At the r²SCAN level, LaRhSb (space group Pnma, orthorhombic) shows a closest Rh–Sb contact distance of 2.72 angstrom and a closest La–Rh contact distance of 3.14 angstrom. According to r2SCAN+rVV10 shifted to the HSE06 gap, Sr4PCl5 (space group Immm) has a calculated absorption edge offset above E$_{g}$ of 0.02 eV, an optical absorption edge at 10 μm⁻¹ (direct transitions only) of 3.72 eV, a direct optical absorption coefficient α at λ = 589 nm of 0.00 per μm and a maximum theoretical PV efficiency for a 0.5-micrometer-thick absorber (direct absorption only) of 8.5 %. At the r²SCAN level, Mg$_{2}$Ag$_{5}$Au (space group Pbam, orthorhombic) shows a number of electrons in occupied 4d states per Ag atom of 9.9, a centre of gravity of the occupied Ag 4d states with respect to the Fermi energy of -5.09 eV, a number of electrons in occupied 5d states per Au atom of 9.8 and a centre of gravity of the occupied Au 5d states with respect to the Fermi energy of -4.83 eV. At the r2SCAN+rVV10 level, Ba$_{5}$SiBi$_{2}$ (space group Pnma, orthorhombic) shows a calculated minimum vertical gap between the valence and conduction bands of 0.78 eV and a calculated fundamental gap including spin–orbit effects of 0.51 eV. At the r2SCAN shifted to the HSE06 gap level, GeSi (space group P$\bar{3}$m1, trigonal) shows a calculated absorption edge offset above E$_{g}$ of 0.51 eV, an optical absorption edge at 10 μm⁻¹ (direct transitions only) of 2.68 eV, a direct optical absorption coefficient α at λ = 589 nm of 2.4 per μm and a maximum theoretical PV efficiency for a 0.5-micrometer-thick absorber (direct absorption only) of 16.8 %. At the r²SCAN level, Ti$_{2}$Ni$_{3}$ (space group Cmcm, orthorhombic) shows an E$_{form}$ of -0.41 eV/atom. At the r2SCAN+U level, Co(VO)2(PO4)2 (space group P21/c) shows a m$_{e}$* of 6.00 mₑ. According to r2SCAN+U, TlUCl5 (space group C2/c) has a volume per atom of 34.6 Å3/atom.